First-principles data

formula & space group & case & method & remark & result \\
\hline
tetragonal PbTiSr2O6 & P4/mmm, no. 123 & - & DFT-PBE & doubtful: it includes the strain energy of another functional's geometry & formation energy -2.32 eV/atom \\
tetragonal AlGaCu2S4 & I-4, no. 82 & (001) biaxial strain, ε = +2.25% & vdW-DF2 & - & electron effective mass 0.16 m_e \\